DFT results

Task: estimate the HSE06 on r2SCAN+rVV10 geometries result for layered hexagonal (held flat) AlN with Ca on 16.7% of the cation sites and Ti on 16.7% of the cation sites (clamped to the wurtzite phase's (0001) plane at +3% biaxial strain, one quasi-random Al32Ca8Ti8N48 cell) (remark: not checked against measurements).
Answer: energy above the wurtzite film 164.7 meV per formula unit